Simulation summary

Compound, Symmetry, Case, Method, Result
rhombohedral CdCN2, No. 166, -, derived from a search for surface states (r2SCAN), share of the crystal's semilocal gap that the face keeps 77 %
hexagonal GaZr4N3, No. 194, -, r2SCAN, net magnetic moment 0.00 μB/atom
orthorhombic Sc4ZrN5, No. 71, F at an interstitial site (F_{i}), r2SCAN, binding energy of one added F atom 0.48 eV; volume that one added F atom takes up 12.3 Å³; change of the cell's net moment with one F atom added 0.00 μB
tetragonal ScTiN2, No. 123, -, r2SCAN, formation energy -2.03 eV/atom